DFT results

Within HSE06 on r2SCAN geometries, a Ga atom (neighbours O at 1.81, 1.83 and 1.91 Å; H at 1.59 Å; nearest metal Zn at 2.87 Å; 1.59 Å from the defect) at an O vacancy holding one H (charge +1; as H on metal; the missing O was bonded to 2 Ga and 1 Zn; nearest metals Ga at 1.7 Å, Zn at 1.8 Å, Ga at 3.0 Å, Zn at 3.5 Å and Zn at 3.5 Å) in amorphous Ga-Zn oxide (Ga:Zn = 1:5) (remark: such values missed their lab check; a learned potential made the glass; includes a lasting rearrangement of the glass) is found to have a ⁷¹Ga QCC (C_Q) of 19.7 MHz and an asymmetry parameter η of the electric field gradient tensor of 0.30. dissociation of adsorbed CH₃CH into adsorbed CH₃C and an adsorbed H atom on Ni-terminated δ-Ni₂Si(100) (axes b < a < c) was studied in harmonic transition-state theory on r2SCAN+rVV10//rev-vdW-DF2 (remark: the same calculation in rev-vdW-DF2 missed its lab check on barriers), where its log10 of the rate constant of the forward reaction in s⁻¹ at 200 °C equals 6.7, its log10 of the rate constant of the forward reaction in s⁻¹ at 300 °C equals 7.8, its log10 of the rate constant of the forward reaction in s⁻¹ at 400 °C equals 8.6 and its log10 of the backward rate constant in site⁻¹ s⁻¹ at 300 °C and unit coverages equals 7.1. fluorite-type PtIn₂ (r2SCAN structure) was studied in r2SCAN + spin-orbit coupling, where its ballistic-limit conductance per cross-sectional area, current crossing the (001) plane equals 0.769 ×10¹⁵ S/m², its ballistic-limit conductance per cross-sectional area, current crossing the (110) plane equals 0.745 ×10¹⁵ S/m² and its ballistic-limit conductance per cross-sectional area, current crossing the (111) plane equals 0.783 ×10¹⁵ S/m². Within PW6B95-D3(BJ)//ωB97X-D3(BJ), the gas-phase ligand exchange Al(C2H5)3 + SiH2Cl2 → Al(C2H5)2Cl + SiH2ClCH2CH3 (remark: not checked against measurements) is found to have an enthalpy barrier at 298 K with respect to the free reactants on the singlet potential energy surface of 30.4 kJ/mol. RuO4 adsorbed on Si(100)-(2×1), with one H on each dimer atom (1.18 nm² cell) was studied in HSE06-D3(BJ)//r2SCAN+rVV10 (remark: not checked against measurements; a lower, reacted state exists; an electron probably moves on adsorption), where its adsorption energy of the intact molecule, negative when bound equals -0.34 eV. Within r2SCAN+rVV10//rev-vdW-DF2, the decomposition of an adsorbed C6 chain to adsorbed CCCCC and a carbon adatom on aluminum-terminated Al₃Ti(110) (chain-C6: a chain of bare carbon atoms) (remark: not checked against measurements) is found to have an energy of reaction with all species adsorbed separately of 0.46 eV. Within rev-vdW-DF2 on r2SCAN+rVV10 geometries, the reaction Si-O + H2 → Si-H + H-O of one molecule with one Si-O bond in BPSG (Si₂₈B₆P₄O₇₅ model, Si:B:P = 14:3:2) (at one 1.62 Å bond picked for a low product, with the attacked Si bonded to 4 O, and the leaving O to 1 B and 1 Si at an angle of 121° to the bond) (remark: barely checked against measurements; the glass is a bond-switching model; other bonds change too; probably about 0.2 eV too low, to judge by coupled cluster on molecules; includes a lasting rearrangement of the glass) is found to have a barrier height ΔE‡ relative to the infinitely separated molecule and glass of 2.23 eV. Au migration by the vacancy mechanism in TiC [Fm-3m] (on C's site, paired with a vacancy of C) was studied in optB86b-vdW on r2SCAN geometries (remark: not checked against measurements; activation energies built on it missed their lab check), where its migration energy for three-dimensional diffusion equals 3.12 eV and its maximum saddle-point energy of the dopant-moving jumps, with the lowest dopant–vacancy pair as zero equals 1.73 eV. breakdown of CH₂C(O)O already adsorbed on ruthenium (0001) into CH₂* and CO₂* was studied in harmonic transition-state theory on rev-vdW-DF2 (remark: this method missed its lab check on barriers), where its log10 of the rate constant of the forward reaction in s⁻¹ at 200 °C equals 3.0, its log10 of the rate constant of the forward reaction in s⁻¹ at 300 °C equals 4.9, its log10 of the rate constant of the forward reaction in s⁻¹ at 400 °C equals 6.3 and its log10 of the backward rate constant in site⁻¹ s⁻¹ at 300 °C and unit coverages equals 5.5. Within HSE06 ΔSCF on r2SCAN+rVV10 geometries, an F atom (bonded to 2 Hf of the surface) of reacted XeF2 (split into Xe (on Hf) and 2 × F (on Hf)) on bare monoclinic HfO2(-111) (coverage 0.76 per nm²) (remark: not checked against measurements; other products may be lower) is found to have a F 1s binding energy minus that of F bonded to Xe in gaseous XeF₂ of -1.04 eV. Within r2SCAN+rVV10, a short-circuited SrRuO₃/PbTiO₃/SrRuO₃ (001) capacitor with a tetragonal P4mm film and SrO-terminated electrodes (25 cation planes thick, ending in TiO2, cubic perovskite SrRuO3 strained to fit the film, abrupt single-domain model, at the interface that the polarization points away from) (remark: not checked against measurements) is found to have an area-normalised count of contacts from film titanium to electrode strontium of 26.6 per nm², a shortest contact distance between film Ti and electrode Sr atoms of 3.36 Å, an average Ti(film)–Sr(electrode) bond length of 3.36 Å, an area-normalised count of contacts from film lead to electrode strontium of 6.6 per nm², a shortest contact distance between film Pb and electrode Sr atoms of 4.04 Å and an average Pb(film)–Sr(electrode) bond length of 4.04 Å. A surface Mo atom (bonded to 10 Mo, and to Cl of the adsorbate; 0.1 Å above the adsorbate-free surface's top heavy atom) beside intact adsorbed SiMe3Cl on uncovered (110) face of molybdenum (coverage 0.89 per nm²) was studied in r2SCAN+rVV10 (remark: at best metastable, as a reacted form is lower), where its smallest bonded Mo–Mo distance equals 2.72 Å, its length of the longest molybdenum–molybdenum bond equals 3.17 Å and its bond length between surface Mo and adsorbate Cl equals 2.65 Å. the intermediate in the aqueous cleavage of the Ge-Si bond of Ge(SiH3)(OH)2-SiH3 (a cluster model of SiGe) by HF with HCl (3 further explicit waters, etchant at 1 mol/L, its parts already together, associative path; at this point: adduct) was studied in B3LYP-D4/C-PCM, where its Ge–Si(leaving group) distance equals 2.401 Å, its new Ge–F bond length equals 1.875 Å and its angle between the newly bound group and the leaving group at the reaction center equals 101 °. Within transition-state theory on PBE0-D3(BJ), the gas-phase reaction SiH3(OiPr) → SiH3(OH) + propene (remark: not checked against measurements) is found to have a base-10 logarithm of the high-pressure limiting rate constant (in s⁻¹) at 200 °C of -13.4, a base-10 logarithm of the high-pressure limiting rate constant (in s⁻¹) at 300 °C of -8.7 and a base-10 logarithm of the high-pressure limiting rate constant (in s⁻¹) at 400 °C of -5.4. NH₂-covered Al/Sc-terminated Al₃Sc(111) (1.16 nm² cell) was studied in rev-vdW-DF2, where its work function Φ at 0.9 nm⁻² equals 4.13 eV, its average QTAIM (Bader) charge per adsorbate at 0.9 nm⁻² equals -0.81 e, its work function Φ at 3.4 nm⁻² equals 3.32 eV, its average QTAIM (Bader) charge per adsorbate at 3.4 nm⁻² equals -0.83 e, its work function Φ at 5.2 nm⁻² equals 2.98 eV and its average QTAIM (Bader) charge per adsorbate at 5.2 nm⁻² equals -0.83 e. Within DFT (r2SCAN), an O atom (bonded to 2 In, 1 Ga and 1 Zn; 2.70 Å from the defect) at interstitial H (charge -1; as H on metal; nearest metals In at 2.0 Å, In at 2.0 Å, In at 2.3 Å, Zn at 3.0 Å and Zn at 3.0 Å) in amorphous multicomponent oxide with In, Ga and Zn cations in a mole ratio of 4:2:3 (remark: not checked against measurements; a learned potential made the glass; usually not the lowest form at this charge; includes a lasting rearrangement of the glass; without the cell's charged background, about 0.2 eV higher per unit of positive charge; with the core hole its sign may differ) is found to have a ΔE_B(O 1s, initial state) with respect to the pristine-film O average of 0.15 eV and an initial-state ΔBE(O 1s) vs. the same atom without the defect of -0.04 eV. An O atom (bonded to 1 In and 2 Ga; 3.12 Å from the defect) at an O vacancy holding two H (charge +2; as one H on metal and a hydroxyl; the missing O was bonded to 2 Ga and 1 Zn; nearest metals Ga at 1.8 Å, Ga at 1.9 Å, Zn at 2.5 Å, Zn at 3.9 Å and Ga at 3.9 Å) in amorphous form of InGaZnO₄ was studied in HSE06 on r2SCAN geometries (remark: such values missed their lab check; a learned potential made the glass), where its C_Q(¹⁷O) equals 5.60 MHz. Within r2SCAN-D4//ωB97M-V, the gas-phase reaction Pb(OtBu)4 → Pb(OH)(OtBu)3 + Me2C=CH2 (remark: not checked against measurements) is found to have a H_TS − H_reactants at 298 K, single step of 209.4 kJ/mol. the gas-phase dissociative ionization e⁻ + Co(MeCp)H → CoH + MeCp⁺ + 2 e⁻ was studied in r2SCAN-D4//ωB97X-D3(BJ) (remark: not checked against measurements; a ground state's spin is unsure), where its thermochemical threshold E_th(0 K) equals 11.03 eV. The reaction Hf(NMe2)4 → C8H23HfN4* + H* (by C-H scission; Hf(NMe2)4 = tetrakis(dimethylamido)hafnium) at a full inhibitor layer of C6H6 (bound by C6H6 → C6H5* + ½ H2; 2.7 per nm²) on clean (110) facet of W (1.48 nm² cell) was studied in rev-vdW-DF2//r2SCAN+rVV10 (remark: not checked against measurements), where its TS energy relative to separated reactants equals 0.74 eV, its barrier height measured from the adsorbed state equals 1.54 eV and its E_TS(inhibited) − E_TS(uninhibited), each at its best site equals 3.78 eV. Within r2SCAN+rVV10, a freestanding (101)-oriented ZrO₂ thin film 8 cation layers thick, cut from the ferroelectric orthorhombic Pca2_1 phase (polar axis c, with 3 × (O replaced by 2 F) on each face per 37 Å² cell) (remark: not checked against measurements; it may have no barrier to the lower form; only metastable) is found to have a mean bond length of F bound to 1 cation (at the polarization's positive face) of 1.88 Å, a mean Bader charge of F bound to 1 cation (at the polarization's positive face) of -0.65 e, a mean d(M–F_2c) at the P⁺ surface of 2.18 Å, a mean net Bader charge of F coordinated to 2 metal atoms at the positive polar face of -0.78 e, a mean d(M–F_3c) at the P⁺ surface of 2.23 Å and a mean net Bader charge of F coordinated to 3 metal atoms at the positive polar face of -0.78 e. a substrate-free film of 5 cation planes cut parallel to (100) from a halite-type AlN crystal (Fm-3m) (bare) was studied in LDA on r2SCAN+rVV10 geometries (remark: not checked against measurements), where its surface energy per unit area (mean of both faces) equals 1.71 J m⁻², its energy referenced to the bulk hexagonal wurtzite (P63mc) crystal equals 534.8 meV per cation, its energy of the crystal that it was cut from relative to the bulk wurtzite (P63mc) phase equals 188.1 meV per cation and its magnitude of the vacuum-level step across the film equals 0.00 eV. The (Sn_Ga–V_Ga) defect complex in alpha-gallium nitride (charge -1, spin 1/2, about C1 symmetry, nucleus: Ga with 4 N at 1.95 Å, 3.48 Å from the atom with the most spin) was studied in r2SCAN on HSE06 geometries, where its e²qQ/h for ⁶⁹Ga equals 2.13 MHz and its ∫(ρ↑ − ρ↓) dV over the atom's Voronoi cell equals -0.002 electrons. Within ωB97M-V//PBE0-D3(BJ), the gas-phase reaction SeH(vinyl) → SeH2 + C2H2 (remark: not checked against measurements) is found to have an enthalpy change of the reaction at 298 K of 133.8 kJ/mol, a free energy change ΔG for the reaction at 298 K, 1 bar of 94 kJ/mol, a free energy change ΔG for the reaction at 500 K, 1 bar of 67 kJ/mol and a free energy change ΔG for the reaction at 700 K, 1 bar of 39 kJ/mol. Within hybrid DFT (HSE06), the Nb_Si defect in beta-silicon nitride [P6₃/m] (net spin 1 μB at charge 0 and 2 μB at charge -1) (remark: from an extrapolated curve; such barriers missed their lab check, and real ones can be far lower) is found to have a ΔE_b for electron capture, q = 0 (classical, from potential energy curves along the configuration coordinate) of 0.37 eV. the gas-phase reaction Ti(iBu)(OMe)3 → Ti(OMe)3 + iBu was studied in PBE0-D3(BJ), where its bond dissociation energy at 298 K (as an enthalpy) equals 217.4 kJ/mol and its entropy of reaction at 298 K and 1 bar equals 230 J/(mol K). Within DFT (r2SCAN), the Si-for-C substitution in the near-interface region of SiO₂ on polar-oriented 4H-SiC (0.4 Å into the 4H-SiC from interface 2, the C face, (000-1), of 4H-SiC against SiO2, at a site bonded to 4 Si, Fermi level at the VBM of 4H-SiC, against Si and graphite) (remark: one site in one model; not checked against measurements) is found to have a formation energy, charge state +1 of 3.37 eV, a formation energy, charge state 0 of 3.52 eV and a formation energy, charge state -1 of 7.66 eV. Within PBEsol (partly with r2SCAN force constants) + T-matrix and Boltzmann transport, the Br_C defect in 4H-silicon carbide (4H polytype, hexagonal (h) C site, charge +3, no free-carrier scattering, averaged over directions) (remark: the same calculation in r2SCAN missed its lab check on dopants that give free carriers; the defect's scattering is probably a little low; rough, as it's largely extrapolated to long waves; from a small supercell, whose images affect the defect strongly) is found to have a lattice thermal conductivity at room temperature for a defect concentration of 1 × 10²¹ cm⁻³ of 59.1 W m-1 K-1. The Geᵢ defect in diamond-cubic germanium [Fd3̄m] (net spin 0 μB at charge +2 and 1 μB at charge +1) was studied in DD-r2SCAN (remark: one charge is never the lowest (negative U)), where its generalised configuration coordinate offset ΔQ between the +2 and +1 charge states equals 10.64 amu^½ Å and its largest atom displacement on changing charge state, +2/+1 equals 0.90 Å. Within DFT (r2SCAN), a Si dangling bond (backed by three Si, a centre of the Pb family) near the interface of Si(110)/SiO₂ interface, model 2 (2.2 Å into the Si from interface 2) (remark: one site in one model; the same calculation in HSE06 failed its lab check) is found to have a spacing of the (q/q−1) and (q+1/q) charge transition levels, U_eff = ε(q/q−1) − ε(q+1/q), at q = 0 of 0.63 eV. Within r2SCAN+rVV10, monoclinic (P21/c) HfO2 with uncompensated vacancies on 3.12% of the O sites (clamped to the polar phase's (111) plane at 0% biaxial strain, in its own lowest orientation, Hf32O62 cell) (remark: the monoclinic phase is strongly distorted) is found to have a crystal density of 10.001 g/cm3 and an effective IR-active phonon frequency of 282 cm⁻¹. gaseous MoCpF2⁺ (triplet, cation of: (cyclopentadienyl)difluoromolybdenum) was studied in ωB97X-D3(BJ) (remark: a ground state's spin is unsure), where its net atomic charge of molybdenum in the Hirshfeld scheme equals 0.93 e, its Hirshfeld partial charge on the cyclopentadienyl (Cp) ligand equals 0.47 e, its net charge on each F atom from Hirshfeld population analysis equals -0.20 e, its Hirshfeld atomic spin population of molybdenum equals 1.72, its Hirshfeld spin population on the Cp ligand equals 0.10 and its Hirshfeld atomic spin population of each F equals 0.09.